First-principles data

| compound | space group | functional | ρ [g/cc] | formation energy ΔEcp relative to the most competing phases [meV per atom] | cohesive energy (E_coh) [eV atom⁻¹] |
|---|---|---|---|---|---|
| YZnAlC2 | P3m1 | DFT-r2SCAN | 5.30 | 150 | 5.14 |